Within LDA, a Hf_Nb center in NbLi3O4 (No. 217) (1 of 4 replaced) is found to have a total spin magnetic moment of the cell of 0.998 Bohr magnetons and a largest atomic spin magnetic moment of 0.147 Bohr magnetons.
CrS2 (No. 160) was studied in rVV10, where its theoretical minimum direct energy gap equals 0.885 eV.
Al5In2P4Sb3 (No. 8) was studied in PBEsol, where its theoretical maximum gap around the Fermi energy equals 0.433 eV and its theoretical energy gap between occupied and unoccupied states equals 0.433 eV.
Within HSE06, the (100) surface of Cd5OS4 (I-4m2) (6.1 Å film) is found to have an average nearest-neighbor distance ⟨dNN⟩ of 2.387 Å and a minimum distance between any two atoms of 2.161 Å.
Within HSE06, a (1 1 0)-oriented surface of Mo4BSi (No. 124) (slab thickness = 8.1 Å) is found to have a density of electronic states g(E) within roughly 0.2 eV on either side of the Fermi level of 0.556 states/eV per atom.
Within r2SCAN, a (1 1 0)-oriented surface of Ir8Nb (No. 139) (slab thickness = 5.8 Å) is found to have a work function of 5.09 eV.
A neutral N interstitial in MnRhAsO (P4/nmm) (32-atom cell, from the pure elements) was studied in r2SCAN, where its formation enthalpy equals 2.75 eV.
Within r2SCAN, a (100)-oriented film of WTi2B2 (about 9 Å thick, orientation given in the ordered crystal's axes, with scandium in place of the outermost titanium) is found to have a density of electronic states g(E) within roughly 0.2 eV on either side of the Fermi level of 0.576 states/eV per atom.